DFT results

When Bi<sub>3</sub>WO<sub>7</sub> in C2 is calculated with DFT (r2SCAN), the heat of formation is -1.58 eV atom⁻¹.